Q: What does HSE06 give for N-niobium(V) oxide (ε_biax = +2% in the (001) plane, all other strains zero)?
A: The calculated lowest direct band-gap energy E_dir is 3.526 eV, the strain energy Es is 15.23 meV atom⁻¹ and the mean biaxial stress (tension positive) is 8.220 GPa.
When unstrained Nb2O5 (orthorhombic, Pbam) is measured, the band gap is 3.5 eV.

Task: estimate the SG4 result for trigonal Ge₄SiC (space group P3m1, No. 156) (-1% isotropic strain within the (0001) plane).
Answer: V/N 18 Å3/atom

Q: What does HSE06 give for orthorhombic CrBrI₂ (space group Cmcm, No. 63) (remark: not the ground state)?
A: The CBM effective mass is 0.62 m₀.

Task: estimate the PBEsol result for monoclinic NiAu₂CuSn₄ intermetallic (space group C2/m, No. 12).
Answer: formation energy per atom -0.2 eV/atom

Task: estimate the PET-OMat-S (machine-learned potential) result for hexagonal Hf₂CuCo₃ intermetallic (space group P6₃/mmc, No. 194).
Answer: Voigt–Reuss–Hill shear modulus 44.79 GPa, aggregate Young's modulus Y (VRH) 122.9 GPa, stiffness matrix element C11 249.7 GPa, stiffness matrix element C12 107.6 GPa, stiffness matrix element C13 123.4 GPa and stiffness matrix element C33 229.8 GPa

Q: What does PBEsol+SOC give for CoPd (space group Pmma) (at 20 GPa)?
A: The DOS within ~0.2 eV of EF is 1.032 states/eV per atom, the largest local spin magnetic moment μ_spin is 1.828 μ_B and the maximum absolute m_orb over all atomic sites is 0.081 μ_B.
Experiment gives CoPd (phase not stated) at ambient pressure an ordered moment of 1.97 μB (for Co, neutron diffraction).

Task: estimate the r²SCAN+D3(BJ) result for trigonal Ga₅Al₃Se₅S₃ (space group P3m1, No. 156) (P = 3 GPa) (remark: doubtful).
Answer: CBM effective mass 0.55 m₀

Q: What does LAK give for cubic Hg₄P₆N₁₂S (space group I4̄3m, No. 217)?
A: The calculated VBM–CBM gap is 2.5 eV.